First-principles data

Compound	Space group	Theory	Shear modulus [GPa]	Young's modulus [GPa]	Poisson ratio	Density [g/cm³]	Hydrostatic bulk modulus [GPa]	Universal anisotropy index
monoclinic Pd2 Sr2 Zn1	C2/c	r²SCAN	23.1	60.6	0.31	6.28	53.4	0.30
MgIn4S7	P-3m1	r²SCAN+rVV10	8.9	25.1	0.40	4.52	35.5	26